Task: estimate the r2SCAN result for Bi on B's site in zinc-blende BP in F-43m.
Answer: Bader charge on Bi for defect charge state q = +2 0.71 e, Bader charge on Bi for defect charge state q = +1 0.69 e and Bader charge on Bi for defect charge state q = 0 0.72 e